Formula	System	Theory	Remark	ICOHP(H-O), mean for added H bonded to 1 O [eV]	Mean ICOBI per H–O bond, added H with 1 O neighbors
originally adsorbate-free (101) facet of anatase TiO2 after an uptake of 3.4 HBr per nm²	1.16 nm² surface cell	r²SCAN+rVV10	from a provisional projection	-9.16	0.75
amorphous HfO2 with 6.7 OH per nm², after adsorbing 5.0 HCl per nm²	1.20 nm² cell	r²SCAN+rVV10	a rebuilt layer, which a real surface needn't reach; from a provisional projection; one patch of a glass that a learned potential made	-8.83	0.72